Simulation summary

Compound & Space group & Case & Theory & Remark & Result \\
\hline
In$_2$O$_3$ in the amorphous state & - & O atom (neighbours In at 2.07 Å (which has 4 O), In at 2.14 Å (5 O), In at 2.19 Å (6 O), In at 2.25 Å (5 O); 2.76 Å from the defect) at interstitial H (charge -1; as H on metal; nearest metals In at 1.9 Å, In at 2.8 Å, In at 2.8 Å, In at 3.1 Å and In at 3.5 Å) & r2SCAN ΔSCF & not checked against measurements; a learned potential made the glass; usually not the lowest form at this charge; without the cell's charged background, about 0.2 eV higher per unit of positive charge & core-level O 1s binding-energy shift (relative to its element's mean in the defect-free film) 0.35 eV \\
cubic InP & F$\bar{4}$3m & Vac$_{\mathrm{P}}$-N$_{\mathrm{P}}$ pair, charge 0, spin 1/2, about C1 symmetry, nucleus: P with 4 In at 2.54 to 2.58 Å, 6.64 Å from the atom with the most spin & HSE06 & this charge is never the stable one & net spin on the atom (in its Voronoi cell) 0.025 electrons; net s spin on the atom (in its PAW sphere) 0.003 electrons; net p spin on the atom (in its PAW sphere) 0.011 electrons \\